DFT results

At the DFT-HSE06 level, a C atom (bonded to 1 C at 1.57 Å and 3 Si at 1.92 to 1.94 Å; 1.7 Å from the defect's centre; 5.9 Å into the 4H-SiC from the interface at the C face (000-1) of 4H-SiC) at a Si vacancy (charge +1; spin moment 1 μB; 6.4 Å into the 4H-SiC from the interface at the C face (000-1) of 4H-SiC) in a stack of SiO$_2$ on the (0001) and (000-1) surfaces of 4H-SiC (remark: one small model of the interface; atoms move off their sites) shows a net charge on C from ground-state IAO population analysis of -0.75 e.